Calculated properties

Compound & Space group & Case & Functional & Result \\
\hline
Ag2 Be1 Se2 Si1 Te2 & C2 & - & r2SCAN & volume 25.1 Å³ per atom \\
Ag1 F4 Na1 & Fmmm & Mg substitutional on Na (MgNa), 1 in 4 & RS-DDH & calculated largest energy gap near the Fermi level 3.310 eV; calculated energy separation between the highest filled and lowest empty states 0.000 eV; total magnetic moment per cell 1 μB; maximum site-projected spin moment 0.360 μB \\